Computed values

| Compound | System | Functional | Remark | Result |
|---|---|---|---|---|
| C on N's site with added H near the interface of Al2O3 on GaN(0001) | interface 1 (Al2O3 on Ga-polar GaN(0001)), 1.5 Å into the GaN | HISS | one site in one model; a metastable level in HSE06; its depth differs with its charge; the same calculation in HSE06 missed its lab check | (+1/0) charge transition level above the VBM of GaN 0.69 eV |
| H interstitial defect near the SiO2–GaN(1-100) interface | d = 3.3 Å from interface 1 into a-SiO2, bonding: 1 O (q = +1), 1 Si (q = -1) | HISS | one site in one model; its depth differs with its charge; the same calculation in HSE06 missed its lab check | (+1/-1) charge transition level above the VBM of GaN 3.57 eV |
| N dangling bond backed by three Ga, with the N replaced by Se, near the Si3N4/polar GaN interfaces | interface 2 (Si3N4 on N-polar GaN(000-1)), 1.1 Å into the GaN | HISS | one site in one model; the defect moves or rebonds away from this site; its depth differs with its charge; the same calculation in HSE06 missed its lab check | (+2/0) charge transition level above the VBM of GaN 1.80 eV |
| an O vacancy near the interface of Al2SiO5 on GaN(0001) | 1.1 Å into the amorphous Al2SiO5 from interface 2, the N face, (000-1), of GaN against Al2SiO5, at a site bonded to 2 Al + 1 Si | DFT (r2SCAN) | one site in one model; a metastable level in HSE06; the same calculation in HSE06 missed its lab check | (+1/0) charge transition level above the VBM of GaN 1.28 eV |